Formula; System; Theory; Remark; Result
a bilayer of PtSSe (S-Pt-Se from the bottom) on GaS in AbbA CbA stacking; sites lettered from the bottom, anions in capitals, strained to a common lattice; rev-vdW-DF2 with spin-orbit coupling; not checked against measurements; "VBM relative to the vacuum level above (at 0.25 of the way from Γ to K) -5.323 eV; proportion of the valence-band-edge state localised in layer 1 from the bottom 33 %; proportion of the valence-band-edge state localised in layer 2 from the bottom 67 %; conduction band edge at a fraction 0.46 of the Γ→M path, referenced to the vacuum level above the slab -4.302 eV; contribution of layer 1 from the bottom to the conduction band minimum 5 %; contribution of layer 2 from the bottom to the conduction band minimum 95 %"
an antiparallel bilayer of MgCl2 on PtS2 in AbC BaC stacking; sites lettered from the bottom, anions in capitals, strained to a common lattice; rev-vdW-DF2 with spin-orbit coupling; not checked against measurements; "VBM relative to the vacuum level above (at 0.30 of the way from Γ to K) -6.315 eV; proportion of the valence-band-edge state localised in layer 1 from the bottom 97 %; proportion of the valence-band-edge state localised in layer 2 from the bottom 3 %; conduction band edge at a fraction 0.46 of the Γ→M path, referenced to the vacuum level above the slab -4.660 eV; contribution of layer 1 from the bottom to the conduction band minimum 99 %; contribution of layer 2 from the bottom to the conduction band minimum 1 %"
2D α-In2Se3-like GaInSSe2 with the bottom-to-top atomic sequence Se-Ga-S-In-Se; polar form: fourfold metal down, structure: reversed, fourfold metal up, lattice of the polar form; r2SCAN; not checked against measurements; "VBM energy with the top-side vacuum level set to zero -5.656 eV; conduction band minimum relative to the top vacuum level -3.794 eV"
bilayer MgCl2 at 0° twist with the stacking sequence AbC AbC; site order: bottom to top, uppercase = anion; rev-vdW-DF2; not checked against measurements; "VBM energy with the top-side vacuum level set to zero -8.311 eV; conduction band minimum relative to the top vacuum level -2.562 eV"
4-layer stack of WSi2N4 in AbBcBbA CaAbAaC AbBcBbA BcCaCcB stacking; site order: bottom to top, uppercase = anion; rev-vdW-DF2 with spin-orbit coupling; not checked against measurements; "valence band maximum at the Γ point with respect to the top-surface vacuum level -5.060 eV; proportion of the valence-band-edge state localised in layer 1 from the bottom 6 %; proportion of the valence-band-edge state localised in layer 2 from the bottom 87 %; proportion of the valence-band-edge state localised in layer 3 from the bottom 7 %; proportion of the valence-band-edge state localised in layer 4 from the bottom 0.00 %; conduction band minimum at K relative to the top vacuum level -3.319 eV"
monolayer GaSe-type AlTe on a polar monolayer of α-In2Se3-type In2S3; 1×1 on 1×1 cells, the polar layer strained to fit, the polar layer's dipole towards GaSe-type AlTe, which lies on its fourfold side; optB86b-vdW; not checked against measurements; "VBM energy with the top-side vacuum level set to zero -5.415 eV; conduction band minimum relative to the top vacuum level -4.607 eV"
bilayer ZnCl2 with CdI2-type layers stacked antiparallel in AbC AcB order; site order: bottom to top, uppercase = anion; r2SCAN+rVV10; not checked against measurements; "Ev relative to the top-surface vacuum level (maximum at k = 0.19 × ΓM from Γ) -8.145 eV; proportion of the valence-band-edge state localised in layer 1 from the bottom 48 %; proportion of the valence-band-edge state localised in layer 2 from the bottom 52 %; Γ-point CB edge position vs. top vacuum level -2.943 eV; contribution of layer 1 from the bottom to the conduction band minimum 51 %; contribution of layer 2 from the bottom to the conduction band minimum 49 %"
2D α-In2Se3-like AlInSeTe2 with the bottom-to-top atomic sequence Te-Al-Se-In-Te; polar form: fourfold metal down, structure: reversed, fourfold metal up, lattice of the polar form; r2SCAN; not checked against measurements; "VBM energy with the top-side vacuum level set to zero -5.012 eV; conduction band minimum relative to the top vacuum level -3.392 eV"
van der Waals bilayer of MoSSe in AbA BcB registry with the Se sides of its two Se-Mo-S layers facing each other; biaxial strain of +4%, stacking sequence read from the bottom up, capital letters denote anions; LDA; not checked against measurements; "VBM energy with the top-side vacuum level set to zero -5.795 eV; conduction band minimum relative to the top vacuum level -5.153 eV"
ZrS2/Al2Se3 heterobilayer with polar α-In2Se3-type Al2Se3; (1×1)/(1×1) cell, lattice mismatch taken up by the polar layer, its dipole and fourfold-coordinated side facing ZrS2; r2SCAN+rVV10; "not checked against measurements; rough, as the gap is nearly or fully closed"; "Ev relative to the top-surface vacuum level (maximum at k = 0.20 × ΓM from Γ) -5.309 eV; proportion of the valence-band-edge state localised in layer 1 from the bottom 100 %; proportion of the valence-band-edge state localised in layer 2 from the bottom 0.00 %; E_CBM(M) − E_vac (top side) -5.308 eV; contribution of layer 1 from the bottom to the conduction band minimum 1 %; contribution of layer 2 from the bottom to the conduction band minimum 99 %"
monolayer GaSe-type AlS on a polar monolayer of α-In2Se3-type Ga2S3; 1×1 on 1×1 cells, the polar layer strained to fit, the polar layer's dipole towards GaSe-type AlS, which lies on its fourfold side; r2SCAN+rVV10; not checked against measurements; "Ev relative to the top-surface vacuum level (maximum at k = 0.27 × ΓM from Γ) -5.461 eV; proportion of the valence-band-edge state localised in layer 1 from the bottom 100 %; proportion of the valence-band-edge state localised in layer 2 from the bottom 0.00 %; E_CBM(M) − E_vac (top side) -4.050 eV; contribution of layer 1 from the bottom to the conduction band minimum 6 %; contribution of layer 2 from the bottom to the conduction band minimum 94 %"
CuLaP2Se6 (monolayer, CuInP2S6-type); relaxed from a polar start, dipole pointing up; r2SCAN; "not checked against measurements; another form is lower than the polar one"; "VBM energy with the top-side vacuum level set to zero -5.888 eV; conduction band minimum relative to the top vacuum level -4.083 eV"
bilayer of GaSe-type Ga2SeTe (Se-Ga-Ga-Te from the bottom) on SnSe2 in AbC AccA stacking; stacking sequence read from the bottom up, capital letters denote anions, lattice-matched by strain; rev-vdW-DF2 with spin-orbit coupling; "not checked against measurements; rough, as the gap is nearly or fully closed"; "valence band maximum at the Γ point with respect to the top-surface vacuum level -4.806 eV; proportion of the valence-band-edge state localised in layer 1 from the bottom 0.00 %; proportion of the valence-band-edge state localised in layer 2 from the bottom 100 %; E_CBM(M) − E_vac (top side) -4.842 eV; contribution of layer 1 from the bottom to the conduction band minimum 94 %; contribution of layer 2 from the bottom to the conduction band minimum 6 %"
AbC BaC-stacked antiparallel heterobilayer of MgCl2 on SnS2; stacking sequence read from the bottom up, capital letters denote anions, lattice-matched by strain; HSE06 on r2SCAN+rVV10 geometries; not checked against measurements; "Ev relative to the top-surface vacuum level (maximum at k = 0.28 × ΓM from Γ) -7.302 eV; proportion of the valence-band-edge state localised in layer 1 from the bottom 100 %; proportion of the valence-band-edge state localised in layer 2 from the bottom 0.00 %; E_CBM(M) − E_vac (top side) -4.855 eV; contribution of layer 1 from the bottom to the conduction band minimum 100 %; contribution of layer 2 from the bottom to the conduction band minimum 0.00 %"
bilayer of boron phosphide on WSSe (S-W-Se from the bottom) in AbA Bc stacking; stacking sequence read from the bottom up, capital letters denote anions, lattice-matched by strain; HSE06 on r2SCAN+rVV10 geometries; not checked against measurements; "Ev(K) vs. top-surface vacuum level -5.377 eV; proportion of the valence-band-edge state localised in layer 1 from the bottom 99 %; proportion of the valence-band-edge state localised in layer 2 from the bottom 1 %; conduction band minimum at K relative to the top vacuum level -4.162 eV; contribution of layer 1 from the bottom to the conduction band minimum 9 %; contribution of layer 2 from the bottom to the conduction band minimum 91 %"
heterobilayer of PtSSe over SnS2, stacked AbC AcB, with atomic planes Se, Pt, S from the bottom up in the upper layer; stacking sequence read from the bottom up, capital letters denote anions, lattice-matched by strain; optB86b-vdW; not checked against measurements; "VBM energy with the top-side vacuum level set to zero -6.503 eV; conduction band minimum relative to the top vacuum level -5.987 eV"